Simulation summary

At the r2SCAN meta-GGA level, tetragonal Gd3Rh2B2N3 (I4/mmm, tetragonal) shows a theoretical band gap of 0.00 eV.
At the r2SCAN+rVV10 level, monoclinic Tl4TiS4 (P2_1/c, monoclinic) shows a theoretical band gap of 2.50 eV.
According to r2SCANh, K2Cd(TeO3)2 (R-3m) has a theoretical band gap of 4.77 eV.
At the HSE06 hybrid DFT level, monoclinic Sr3As10P4 (P2_1/c, monoclinic) shows a theoretical band gap of 1.88 eV.